DFT results

With DFT-r2SCAN, we obtain for N incorporated on the O sublattice complexed with an interstitial Cu atom (N_{O}–Cuᵢ) in alpha-Al₂O₃ (charge 0, C1 symmetry) a mean distance from N to 2 Al neighbours (for the defect's N) of 1.868 Å and a net spin moment of 0 μB.